With PET-OMAD-S (machine-learned potential), we obtain for monoclinic SnGe3Te4(0 1 0) [No. 8] (thickness t = 10.6 Å) a surface energy γ of 0.45 J m⁻². With r2SCAN, we obtain for orthorhombic CaPtGa(0 1 0) [No. 62] (thickness t = 4.4 Å) a surface energy γ of 0.96 J m⁻². With PBEsol, we obtain for hexagonal manganese bismuth(11-20) [No. 194] (thickness t = 4.1 Å) (remark: doubtful: it includes the strain energy of another functional's geometry) a surface energy γ of 0.85 J m⁻². With PBE, we obtain for hexagonal ScCd3(0001) [No. 194] (thickness t = 9.8 Å) a surface energy γ of 0.77 J m⁻². When Cd (phase not stated) is measured, the mean surface energy is 0.675 J/m² (563 to 573 K). With LDA, we obtain for tetragonal cadmium metal(0 0 1) [No. 139] (thickness t = 10.1 Å) (remark: doubtful: it includes the strain energy of another functional's geometry) a surface energy γ of 1.12 J m⁻². With rigid-ion Morse (force field), we obtain for ilmenite-type magnesium metastannate(0001) [No. 148] (thickness t = 18.6 Å) a surface energy γ of 0.98 J m⁻². Calculations on tetragonal YAgTe2(1 0 0) [No. 113] (thickness t = 6.9 Å) with LDA (remark: doubtful: it includes the strain energy of another functional's geometry) yield a surface energy γ of 0.58 J m⁻². In experiments on the (110) surface of GaP (F-43m), the surface energy is 0.94 J/m² ((110) face, fracture energy, fracture experiments). Calculations on zinc-blende gallium(III) phosphide(1 1 0) (thickness t = 15.4 Å) with PBE+D3 (remark: doubtful: it includes the strain energy of another functional's geometry) yield a surface energy γ of 0.97 J m⁻². With PBEsol, we obtain for chalcopyrite copper gallium selenide(1 1 0) (thickness t = 9.9 Å) a surface energy γ of 0.43 J m⁻². With PBEsol, we obtain for orthorhombic Li4C2PN3(1 1 0) [No. 38] (thickness t = 6.0 Å) a surface energy γ of 0.16 J m⁻². With SevenNet-l3i5 (machine-learned potential), we obtain for C1b NiMnSb(1 1 0) (thickness t = 4.2 Å) a surface energy γ of 1.37 J m⁻². Calculations on hexagonal ScY2AlO6(11-20) [No. 187] (thickness t = 7.1 Å) with MACE-MPA-0 (machine-learned potential) yield a surface energy γ of 0.93 J m⁻².